Simulation summary

Crystal; Theory; Remark; κ_lat at T = 300 K [W/m·K]
amorphous Fe82B13Nb5; r²SCAN; "a learned potential made the glass; some cells are partly ordered; this method failed its lab check"; 0.89